α-cristobalite SiO2(101) with 4.9 single silanols per nm², reaction O-Co(C5H5)* + H2 → O-CoH* + CpH (co-reactant's ligand exchange; following O-H* + CoCp2 → O-Co(C5H5)* + CpH; the grafted Co is bonded to one O and one OH of the surface), 1.63 nm² cell / rev-vdW-DF2//r2SCAN+rVV10 (remark: not checked against measurements; the reference surface isn't in its lowest form) / energy required to desorb the gaseous product 1.64 eV